Calculated properties

Formula & Symmetry & Case & Functional & Remark & Result \\
\hline
Tl interstitial in a-Al2O3 & - & charge state +2, ground-state site in each structural model, averaged over models & DFT-r2SCAN & a learned potential made the glass; charge or spin leaves the guest in some cells & Bader effective charge of Tl, positive for electron loss 0.94 e; total magnetization 1 μ_B \\
an O vacancy near the interface of Al2O3 on Ge(001) & - & 6.0 Å into the amorphous Al2O3 from interface 1, the upper (001) face of Ge against Al2O3, total charge +1, reaction: H in the O vacancy → the vacancy + H on a nearby anion & DFT-r2SCAN & one path at one site in one model; a route with other bond changes is lower; only H's modes are counted; not checked against measurements & vibrational zero-point term in the forward activation barrier for ¹H -0.052 eV; ZPE correction to Ea,fwd with D in place of H -0.037 eV; ΔZPE‡_rev (H) -0.178 eV; ΔE_ZPE,rev (D) -0.126 eV; ΔE_ZPE (reaction, H) 0.126 eV; zero-point energy contribution to ΔE of reaction, with deuterium 0.089 eV \\
wurtzite AlN & - & B dopant on an Al site next to a Hf dopant on an Al site, charge-state-specific ground-state geometry & DFT-r2SCAN & not checked against measurements & lowest eigenvalue of the elastic dipole tensor in charge state 0 (positive for lattice expansion) -6.9 eV; middle principal value of the elastic dipole tensor Pij at q = 0 (positive = expands the crystal) -0.8 eV; largest principal value of the elastic dipole tensor in charge state 0 (positive for lattice expansion) 3.2 eV \\
amorphous In-Ga oxide (In:Ga = 1:2) & - & O atom (bonded to 2 In and 1 Ga; 3.37 Å from the defect) at interstitial H (charge -1; as a hydroxyl; nearest metals Ga at 2.3 Å, Ga at 2.5 Å, Ga at 2.5 Å, Ga at 2.6 Å and In at 3.0 Å) & LAK on r²SCAN geometries & such values missed their lab check; a learned potential made the glass; metals trap two of the electrons, and in HSE06 such forms are almost never as stable as charge +1; includes a lasting rearrangement of the glass & C_Q (e²qQ/h) of ¹⁷O -2.13 MHz \\
substrate-free film of 6 cation layers cut parallel to (100) from crystalline TiO2 of the α-PbO2 structure type (Pbcn) & - & hkl in the 4.5 × 5.5 × 4.9 Å cell setting, 1 HF/27 Å² adsorbed on each face & r²SCAN+rVV10 & not checked against measurements & ⟨M–OH⟩ bond length for surface OH shared by 2 metal centers 1.99 Å; ⟨q_Bader⟩ of μ_2-OH at the surface -0.57 e \\
4H-SiC & - & P dopant on a Si site next to an interstitial F atom, 4H polytype, charge +1, spin 1/2, on the quasi-cubic site of Si, about C1 symmetry, nucleus: Si with 4 C at 1.87 to 1.89 Å, 4.39 Å from the atom with the most spin & DD-PBE0 on HSE06 geometries & this charge is never the stable one; the isotropic part lacks core polarization & isotropic hyperfine interaction with the ²⁹Si nucleus -15.9 MHz; axial component b of the ²⁹Si hyperfine tensor (A∥ = a + 2b) -2.85 MHz \\
amorphous phase of In-Ga-Zn-O with 3:1:1 cation stoichiometry & - & O atom (bonded to 1 In, 1 Ga and 2 Zn; to 1 In, 1 Ga and 1 Zn without the defect; 3.17 Å from the defect) at an O vacancy holding two H (charge +2; as one H on metal and a hydroxyl; the missing O was bonded to 2 In and 1 Ga; nearest metals Ga at 1.7 Å, In at 2.3 Å, In at 2.9 Å, In at 3.3 Å and Zn at 3.4 Å) & HSE06 on r²SCAN geometries & such values missed their lab check; a learned potential made the glass; includes a lasting rearrangement of the glass & C_Q (e²qQ/h) of ¹⁷O -4.36 MHz \\
rhombohedral Pb2ZrTiO6 & R3m, No. 160 & Co dopant on a Ti site & G₀W₀@r²SCAN + r²SCAN relaxation energies & less sure for a partly filled d or f shell; the host's gap is unsure; not converged with the cell's size; not checked against measurements & trap level Et − Ev (0/−) 0.88 eV \\
tetragonal HfSiO4 & I41/amd, No. 141 & F dopant on an O site next to a La dopant on a Hf site, charge -1, spin 1/2, about Cs symmetry, nucleus: Hf with 7 O at 2.07 to 2.22 Å and 1 F at 2.37 Å, 3.31 Å from the atom with the most spin & DFT-HSE06 & this charge is never the stable one & spin density integrated over the atom's Voronoi cell 0.015 electrons; PAW-sphere p spin population of the atom 0.001 electrons; d-orbital spin population in the atom's PAW sphere 0.016 electrons \\
bare bixbyite Y2O3(111) & - & recoil ejection of O from the surface, 10.19 eV O recoil perpendicular to and away from the surface, outermost site, 3 O–Y surface bonds, cell area 1.94 nm², 0 K, one run & r²SCAN molecular dynamics & - & atomic-sphere magnetic moment of the O at t = 55.73 fs 1.13 μ_B; atomic-sphere magnetic moment of the O at t = 69.08 fs 1.18 μ_B \\
HfZrO4 & Pc, No. 7 & W dopant on a Hf site, polar orthorhombic phase, Hf and Zr in alternate (001) planes, charge +1, spin 1/2, about C1 symmetry, nucleus: O with 1 W at 1.93 Å, 1 Hf at 2.23 Å and 1 Zr at 2.24 Å, 1.93 Å from the atom with the most spin & DD-PBE0 on HSE06 geometries & - & isotropic part of the ¹⁷O hyperfine tensor 0.05 MHz; A_dip(¹⁷O) (A∥ = A_iso + 2A_dip) -9.40 MHz; ¹⁷O nuclear quadrupole coupling e²Qq/h 4.01 MHz; spin density integrated over the atom's Voronoi cell 0.061 electrons \\
a-GaZnO (Ga:Zn = 1:1) & - & Zn atom (bonded to 4 O; 3.84 Å from the defect) at an O vacancy with one H 2.2 Å away (charge -1; as H on metal; the missing O was bonded to 1 Ga and 3 Zn; the metals nearest to the vacant site are Zn at 1.5 Å, Zn at 1.9 Å, Zn at 2.1 Å, Ga at 2.3 Å and Ga at 3.4 Å) & DFT-r2SCAN & not checked against measurements; a learned potential made the glass; the structure isn't a minimum in HSE06; metals trap two of the electrons; without the cell's charged background, about 0.2 eV higher per unit of positive charge; with the core hole its sign may differ & Zn 1s binding energy shift in the initial-state approximation, relative to the Zn mean in the pristine film 0.16 eV; Zn 1s binding energy shift in the initial-state approximation, relative to the same atom without the defect -0.03 eV \\
freestanding (101)-oriented tetragonal Hf0.5Zr0.5O2 (P42/nmc) thin film with a thickness of 6 cation layers & - & hkl for a, b, c = 3.6, 3.6, 5.2 Å, Hf and Zr on alternating planes, no adsorbates, 1 Ba_Hf and 1 V_O in each 45 Å² surface cell, dopants in the first subsurface cation layer & one-shot HSE06 on r²SCAN+rVV10 orbitals and geometries & not checked against measurements; the doped film is only metastable; the k-mesh can miss a band edge & ionization energy of the surface near the dopants 7.23 eV; ionization energy at the surface far from the dopants 7.90 eV; depth of the conduction band minimum below the vacuum level of the face near the dopants 1.64 eV; electron affinity (EA) at the face farther from the dopants 2.31 eV; calculated band-gap energy (counting any surface states) 5.59 eV \\
CHCHCHCHCH adsorbed on Pt(111) & - & - & r²SCAN+rVV10//rev-vdW-DF2 & the same calculation in rev-vdW-DF2 missed its lab check & formation energy with CH4(g) and H2(g) as reference states 4.52 eV \\
amorphous In-Zn oxide (In:Zn = 1:5) & - & O atom (bonded to 5 Zn; to 4 Zn without the defect; 3.93 Å from the defect) at interstitial H (charge +1; as a hydroxyl; nearest metals Zn at 2.2 Å, Zn at 2.3 Å, Zn at 2.4 Å, Zn at 2.5 Å and Zn at 2.6 Å) & HSE06 on r²SCAN geometries & such values missed their lab check; a learned potential made the glass & C_Q (e²qQ/h) of ¹⁷O 3.37 MHz \\
amorphous In-Zn oxide (In:Zn = 1:3) & - & O atom (bonded to 2 In and 2 Zn; 3.66 Å from the defect) at an O vacancy holding one H (charge +1; as H on metal; the missing O was bonded to 1 In and 3 Zn; nearest metals Zn at 1.7 Å, Zn at 2.2 Å, In at 2.2 Å, Zn at 2.5 Å and Zn at 3.2 Å) & DFT-r2SCAN & not checked against measurements; a learned potential made the glass; without the cell's charged background, about 0.2 eV higher per unit of positive charge; with the core hole its sign may differ & O 1s binding energy shift in the initial-state approximation, relative to the O mean in the pristine film 0.45 eV; O 1s binding energy shift in the initial-state approximation, relative to the same atom without the defect 0.14 eV \\